| formula | symmetry | system | functional | volume per atom [Å³/atom] |
|---|---|---|---|---|
| NaSb3O9 | P6/mmm | (0001)-plane biaxial strain: -1% | PET-OMat-S (machine-learned potential) | 15 |